DFT results

r²SCAN ΔSCF on r²SCAN+rVV10 geometries gives a C atom (in C4H12NSi; bonded to 3 H and C; one of 3 alike) of the adsorbed product of the step O-H* + SiH2(NHtBu)2 → O-SiH2(NHtBu)* + tBuNH2 on amorphous SiO2 with a surface OH density of 4.1 nm⁻² (adsorbed at an areal density of 0.69/nm²) (remark: not checked against measurements; one small patch, and a learned potential made the glass; the surface is metastable, as it has a lower form; the product may have lower forms) a core-level C 1s binding-energy shift (relative to C bonded to 3 H and C in gaseous SiH2(NHtBu)2) of -0.17 eV, an initial-state part of the C 1s shift (relative to C bonded to 3 H and C in gaseous SiH2(NHtBu)2) of 0.46 eV and a final-state (screening) part of the C 1s shift (relative to C bonded to 3 H and C in gaseous SiH2(NHtBu)2) of -0.63 eV.